SevenNet-0 (machine-learned potential) gives ordered GaP0.25As0.25Sb0.5 [Amm2, no. 38] a K_0 of 48 GPa.

PET-OMAD-S (machine-learned potential) predicts that the strontium calcium zinc arsenide SrCaZnAs2 [Cmc21, no. 36] has a K_0 of 45 GPa.

PET-MAD-S 1.6 (machine-learned potential) predicts that CsNaLiTaS4 [I-4, no. 82] has a K_0 of 25 GPa.

GGA-PBEsol gives InGa2P2Sb [Cm, no. 8] a K_0 of 66 GPa.

HSE12 gives Cs2HgF5 [P4/mmm] a K_0 of 16 GPa.

PET-OMAD-S (machine-learned potential) predicts that the scandium aluminum nitride Sc5AlN6 [P-3m1, no. 164] has a K_0 of 203 GPa.

MACE-MPA-0 (machine-learned potential) gives NbMoSi4C6 [Pmm2, no. 25] (remark: doubtful: the cell is unstable against strain in DFT) a K_0 of 194 GPa.

GGA-PBEsol predicts that LaRu2In2B [P4/mmm] has a K_0 of 136 GPa.

GGA-PBEsol gives antiperovskite rubidium auride oxide a K_0 of 18 GPa.

GGA-PBEsol gives the lanthanum nitride La2N [P4/mmm, no. 123] a K_0 of 79 GPa.

GGA-PBEsol predicts that ordered CsNa0.5Li0.5MnTe2 [C222, no. 21] (remark: not the ground state) has a K_0 of 20 GPa.

PET-OMAD-S (machine-learned potential) gives the magnesium cadmium zinc oxide MgCdZnO3 [P21/m, no. 11] a K_0 of 157 GPa.

GGA-PBEsol predicts that Mg2YFe2 intermetallic [I4/mmm, no. 139] has a K_0 of 67 GPa.

PET-OMat-S+D3(BJ) (machine-learned potential) gives ordered Cs0.5Rb0.5PbI3 [Pmn21, no. 31] a K_0 of 14 GPa.

PET-OMAD-S (machine-learned potential) gives the magnesium zinc oxide Mg6ZnO7 [I4/mmm, no. 139] a K_0 of 168 GPa.

MACE-MPA-0 (machine-learned potential) gives In2GeS [I-42d, no. 122] a K_0 of 48 GPa.

GGA-PBEsol gives the lithium strontium oxide Li2SrO2 [P-3m1, no. 164] a K_0 of 84 GPa.

HISS gives BaZnIn3 intermetallic [I-4m2, no. 119] a K_0 of 43 GPa.

MACE-MPA-0 (machine-learned potential) predicts that Ba2Bi2O2Te3 [C2/m] has a K_0 of 28 GPa.

BEEF-vdW predicts that LiIn2AsTe2 [I-4m2] has a K_0 of 30 GPa.

GGA-PBEsol gives Ta2W5 [R-3m] a K_0 of 290 GPa.

GGA-PBEsol predicts that K4BeBi2 intermetallic [R-3m, no. 166] has a K_0 of 13 GPa.

SevenNet-0 (machine-learned potential) predicts that Zr4ZnInN2 [P-6m2] has a K_0 of 129 GPa.

GGA-PBEsol gives the hafnium zirconium sulfide Hf2ZrS6 [Cm, no. 8] a K_0 of 50 GPa.